{"compound": "In8Se5S3", "space_group": "P3m1", "method": "PBE+D3(BJ)", "elastic constant C13 [GPa]": 13.63, "elastic constant C33 [GPa]": 34.62, "elastic constant C44 [GPa]": 10.58}
{"compound": "Al3As2P", "space_group": "P3m1", "method": "GGA-PBEsol", "elastic constant C13 [GPa]": 40.77, "elastic constant C33 [GPa]": 149.2, "elastic constant C44 [GPa]": 36.45, "Poisson's ratio (Hill average)": 0.272, "Vickers hardness (empirical estimate) [GPa]": 6.256, "longitudinal speed of sound in a polycrystal [km/s]": 6.344}